Calculated properties

Compound  Symmetry  Case  Theory  Bulk modulus [GPa]
Ga3AlBAs5  R3m  -  PBEsol  77
hexagonal Ni₅Mo  P6̄2m, #189  -  HSE06  241
tetragonal ordered AlP₀.₂₅As₀.₇₅  P4̄m2, #115  -  PBEsol  76
triclinic Po₃Se₄S₂  P1, #1  -  PET-MAD-S 1.6+D3(BJ) (machine-learned potential)  23
tetragonal Al₂Cu₃Mo  P4/mmm, #123  -  BEEF-vdW  142
YZnAsS  R-3m  -  PET-OMAD-S+D3(BJ) (machine-learned potential)  76
trigonal La₂SeSHF  P3m1, #156  (1+1) SL  PBEsol  87
monoclinic TiMoSiGe₃  C2, #5  -  PBEsol  155
tetragonal Rh₂CaMgGe₂  P4mm, #99  -  PBEsol  80
cubic GaCuPdMg  F4̄3m, #216  -  HSE12s  107
tetragonal Al₂Cu₂Ti  I4/mmm, #139  -  PBEsol  124
NaGe2H3O5  P1  -  HSE06  35
tetragonal CuAuHf  P4/nmm, #129  -  HSE06  147
Sr3PtO4  I4/mmm  -  PBEsol  104
trigonal ordered Ba₀.₅Ca₀.₅AuP  P3̄m1, #164  -  HSE06  69
tetragonal ordered Sc₀.₂In₀.₈N  I4̄m2, #119  -  PBEsol  138
orthorhombic Zn₅HgTe₆  C222, #21  -  PET-MAD-S 1.6 (machine-learned potential)  46
cubic AlGaPdRu  F4̄3m, #216  -  MACE-MPA-0 (machine-learned potential)  193
tetragonal Cu₂BaAsP  I4mm, #107  -  PBEsol  70
monoclinic GaMn₂C  C2/m, #12  -  PET-OMat-S (machine-learned potential)  148
InGa4N5  Imm2  -  PBEsol  174
hexagonal iridium monoboride  P6₃/mmc, #194  -  PBEsol  344
hexagonal IrY  P6₃/mmc, #194  -  PET-OMat-S (machine-learned potential)  108
Rb2LiTcO4  I-4  -  PBEsol  41
tetragonal Al₂Ir₂La  I4/mmm, #139  -  PBEsol  126
Y2Ru2Zn  Immm  -  PBEsol  115
trigonal ordered SiSe₀.₅S₁.₅  P3̄m1, #164  -  PET-OMat-S+D3(BJ) (machine-learned potential)  42
rhombohedral Pt₃RhCa₂  R3̄m, #166  -  HSE06  144
AgHg2GaO4  I-42m  -  SevenNet-0 (machine-learned potential)  92
trigonal Ag₂LaSrSi₂  P3̄m1, #164  -  PBEsol  67
rhombohedral In₆Si₅  R3̄c, #167  -  PET-MAD-S 1.6 (machine-learned potential)  59
La2ZnO2  I4/mmm  -  PBEsol  57